DFT results

We ran r²SCAN on InCu₇O₄ (#12) (+2.25% biaxial strain in the (001) plane) and found that its longest distance from O to its first shell of neighbours is 1.865 Å and its strain normal to the (001) plane is -3.708 %.
We ran GGA-PBEsol on ordered Ge₀.₅Si₀.₅O₂ (#7) (+0.5% uniaxial strain along [010]) and found that its longest distance from O to its first shell of neighbours is 1.756 Å and its mean transverse strain is -0.056 %.
When Si₂As₂O (#36) (-1.5% biaxial strain in the (100) plane) is calculated with GGA-PBEsol, the longest distance from O to its first shell of neighbours is 1.674 Å and the strain normal to the (100) plane is 0.380 %.
When HfMoO₅ (#6) (+1.5% biaxial strain in the (001) plane) is calculated with GGA-PBEsol, the longest distance from O to its first shell of neighbours is 2.170 Å and the strain normal to the (001) plane is -0.587 %.
We ran GGA-PBEsol on Bi2TaSbO8 (Cm) (+1.5% biaxial strain in the (010) plane) and found that its longest distance from O to its first shell of neighbours is 2.381 Å and its strain normal to the (010) plane is -0.396 %.
When Mg2GaAl3O8 (Cm) (-1.2% uniaxial strain along [010]) is calculated with GGA-PBEsol, the longest distance from O to its first shell of neighbours is 2.073 Å and the mean transverse strain is 0.455 %.
We ran GGA-PBE on Pb₆OTe₅ (#12) (-2.4% biaxial strain in the (001) plane) and found that its longest distance from O to its first shell of neighbours is 2.359 Å and its strain normal to the (001) plane is 1.441 %.
We ran GGA-PBE on WTiO4 (Cmmm) (-2.4% uniaxial strain along [001]) and found that its longest distance from O to its first shell of neighbours is 2.028 Å and its mean transverse strain is 0.710 %.
When CuGaW₂O₈ (#3) (-4.5% biaxial strain in the (001) plane) is calculated with GGA-PBE, the longest distance from O to its first shell of neighbours is 2.115 Å and the strain normal to the (001) plane is 3.900 %.
We ran r²SCAN on ordered W₀.₇₅Mo₀.₂₅O₃ (#8) (at 10 GPa) and found that its longest distance from O to its first shell of neighbours is 1.953 Å and its change in volume is -5.122 %.
When Ta₃VO₁₀ (#6) (at 6 GPa) is calculated with GGA-PBEsol, the longest distance from O to its first shell of neighbours is 2.152 Å and the change in volume is -3.303 %.
When SnWO₅ (#25) is calculated with r²SCAN, the longest distance from O to its first shell of neighbours is 2.144 Å.
We ran LDA on TaVO₅ (#6) (at 6 GPa) and found that its longest distance from O to its first shell of neighbours is 2.050 Å and its change in volume is -6.280 %.
We ran r²SCAN on HfTiZr₂O₈ (#2) (+1.5% biaxial strain in the (001) plane) and found that its longest distance from O to its first shell of neighbours is 2.127 Å and its strain normal to the (001) plane is -1.165 %.
We ran GGA-PBEsol on CdZnGeO₄ (#74) (+0.5% biaxial strain in the (010) plane) and found that its longest distance from O to its first shell of neighbours is 2.216 Å and its strain normal to the (010) plane is -0.533 %.
We ran PBE+D3(BJ) on NaH₄N₃C₃O₄ (#2) (+2% uniaxial strain along [001]) and found that its longest distance from O to its first shell of neighbours is 1.261 Å and its mean transverse strain is -0.668 %.
We ran GGA-PBEsol on SnSi₂O₆ (#21) (+3% uniaxial strain along [010]) and found that its longest distance from O to its first shell of neighbours is 1.624 Å and its mean transverse strain is -0.998 %.
When TaNbO₅ (#10) (+1.5% biaxial strain in the (001) plane) is calculated with GGA-PBE, the longest distance from O to its first shell of neighbours is 1.944 Å and the strain normal to the (001) plane is -0.590 %.
We ran GGA-PBE on SnGeO4 (Cmmm) (-1% biaxial strain in the (001) plane) and found that its longest distance from O to its first shell of neighbours is 2.084 Å and its strain normal to the (001) plane is 0.703 %.
When MgZn₂O₃ (#36) (+2% biaxial strain in the (010) plane) is calculated with GGA-PBE, the longest distance from O to its first shell of neighbours is 2.032 Å and the strain normal to the (010) plane is -2.015 %.
We ran GGA-PBE on brookite TiO₂ (+1.6% biaxial strain in the (010) plane) and found that its longest distance from O to its first shell of neighbours is 2.115 Å and its strain normal to the (010) plane is -1.614 %.
We ran GGA-PBEsol on SnSiO4 (Cmmm) (-1.2% biaxial strain in the (010) plane) and found that its longest distance from O to its first shell of neighbours is 2.297 Å and its strain normal to the (010) plane is 0.290 %.
When SiO₂ (#64) is calculated with GGA-PBEsol, the longest distance from O to its first shell of neighbours is 1.621 Å.
When Ti₂SnO₆ (#5) (+1% biaxial strain in the (001) plane) is calculated with r²SCAN, the longest distance from O to its first shell of neighbours is 1.943 Å and the strain normal to the (001) plane is -0.083 %.
When Ta2O5 (Pmm2) (-1% biaxial strain in the (001) plane) is calculated with r²SCAN, the longest distance from O to its first shell of neighbours is 2.164 Å and the strain normal to the (001) plane is 0.671 %.
We ran GGA-PBE on HfV₂O₆ (#21) (-2% biaxial strain in the (100) plane) and found that its longest distance from O to its first shell of neighbours is 1.943 Å and its strain normal to the (100) plane is 2.685 %.
We ran GGA-PBE on Li₂GaAlO₄ (#12) (+1% biaxial strain in the (001) plane) and found that its longest distance from O to its first shell of neighbours is 2.197 Å and its strain normal to the (001) plane is -0.645 %.
We ran GGA-PBEsol on ordered Ge₀.₂₅Si₀.₇₅O₂ (#150) (-1% biaxial strain in the (0001) plane) (remark: doubtful) and found that its longest distance from O to its first shell of neighbours is 1.755 Å.
We ran GGA-PBE on HfZr₂NbO₈ (#25) and found that its longest distance from O to its first shell of neighbours is 2.076 Å.
We ran GGA-PBEsol on BaSrHfTiO₆ (#47) and found that its longest distance from O to its first shell of neighbours is 2.069 Å.
When ZrTi3O8 (P2) (-0.8% uniaxial strain along [001]) is calculated with r²SCAN, the longest distance from O to its first shell of neighbours is 2.211 Å and the mean transverse strain is 0.250 %.
We ran LDA on ZnTiWO₆ (#8) (-1% uniaxial strain along [100]) and found that its longest distance from O to its first shell of neighbours is 2.148 Å and its mean transverse strain is 0.316 %.